DFT results

According to HSE06 on r²SCAN+rVV10 geometries, antipolar orthorhombic (Pbca) HfO2 with Na on 6.25% of the cation sites and compensating vacancies on 4.69% of the O sites (stress-free, one quasi-random Hf30Na2O61 cell) (remark: not checked against measurements) has a relative energy with respect to the ferroelectric Pca2_1 phase of -8.1 meV per formula unit.